DFT results

C on O's site in α-Al2O3 in R-3c (charge -2, atom: Al with 3 O at 1.79 to 1.85 Å and 1 C at 1.98 Å, part of the defect) was studied in r2SCAN ΔSCF (remark: such values missed their lab check, which had only other elements), where its Al 2p binding energy shift with respect to the pristine bulk equals -1.54 eV, its Al 2p initial-state CLS vs. defect-free bulk equals -1.29 eV and its final-state contribution to the Al 2p core-level shift relative to the perfect crystal equals -0.25 eV.